Calculated properties

1. CoNiGeSi (100) (P2_1), 4.6 Å thick film: DFT-LDA work function 4.87 eV
2. La3In, (111) film, about 9 Å thick, with Mg for the outermost In: DFT (PBE) work function 3.00 eV
3. V2CO2, Sc atom occupying a vanadium lattice site in a sheet, 1 of 8 replaced: DFT (PBEsol) (remark: doubtful) work function 5.33 eV
4. Fe3C2 (I4/mmm), (110) surface, 8.0 Å film: DFT (PBEsol) work function 4.99 eV